Calculated properties

The (101) surface of HfZr4O10 (I4/m) (8.5 Å film) was studied in PBE, where its electron affinity equals 2.65 eV. A 2D sheet of ordered Mg0.5Zn0.5Cl2 was studied in revPBE+D3(BJ), where its electron affinity equals 2.97 eV. Cd2ZnS2Se (11-20) (P3m1) (4.1 Å thick film) was studied in PBE, where its electron affinity equals 3.79 eV. ScCu2InO4 (010) (C2/m) (4.9 Å thick film) was studied in PBEsol, where its electron affinity equals 3.68 eV. YZnAsO (100) (P4/nmm) (4.0 Å thick film) was studied in PBE, where its electron affinity equals 3.22 eV. B2NP (11-20) (R3m) (8.6 Å thick film) was studied in r2SCAN, where its electron affinity equals 4.43 eV. Within HSE06@PBE, BPC2 (110) (P2221) (14.3 Å thick film) is found to have an electron affinity of 4.38 eV. Within PBEsol, the (11-20) surface of InGaNSb (P3m1) (7.7 Å film) is found to have an electron affinity of 4.37 eV.